DFT results

formula  symmetry  functional  heat of formation [eV per atom]
Na2GeN2  No. 12  PET-OMat-S+D3(BJ) (machine-learned potential)  0.0